DFT results

According to MVS, Al$_{2}$Sc$_{2}$YN$_{5}$ in Cm has a computed energy band gap of 1.06 eV.
At the GGA-PBEsol level, ordered In$_{0.25}$Ga$_{0.75}$P$_{0.75}$As$_{0.25}$ in Amm2 (+1% [001] uniaxial strain) (remark: without LO-TO splitting) shows a highest-frequency Γ mode without LO–TO splitting of 355 1/cm.
According to r²SCAN, SnPd$_{2}$Cu in Fm$\bar{3}$m has a cell volume per atom of 15.4 Å^3/atom.
According to r2SCAN+rVV10, Ni5BiTe2 in I4/mmm has a wavenumber of the lowest-lying optical phonon at the Brillouin zone centre (negative if imaginary) of 59.79 1/cm.
At the GAM level, ZrGeO4 in Cmmm (+1.5% biaxial strain in the (001) plane) shows a static dielectric constant of 41.6.
At the AM05 level, ordered Ba$_{0.5}$Sr$_{1.5}$Zn in P4mm shows an E$_{f}$ of -0.09 eV atom⁻¹.
According to HSE06, In$_{4}$GaAsN$_{4}$ in Cm has an E$_{f}$ of 0.04 eV atom⁻¹.
At the PET-OMAD-S (machine-learned potential) level, Al$_{2}$Ru in I4/mmm (remark: without LO-TO splitting) shows a highest-frequency Γ mode without LO–TO splitting of 430 1/cm.